Calculated properties

| Compound | Space group | System | Functional | Result |
|---|---|---|---|---|
| In5Al2As4Sb3 | Cm | neutral Sb vacancy (V(Sb)) (next to 1 Al and 3 In), periodic cell with 28 atoms | DFT-r2SCAN | calculated E_LUMO − E_HOMO 0.000 eV |
| Sn2S3Te | P3m1 | - | HSE06+D3(BJ) | density of states within about 0.4 eV of the Fermi energy 0.147 states/eV per atom |